[hybrid DFT (HSE06)] KRaSiO₃(OH) (space group P2₁): computed min. direct gap = 5.39 eV, computed band-gap energy (incl. SOC) = 5.33 eV, computed spin-orbit-corrected direct band-gap energy = 5.35 eV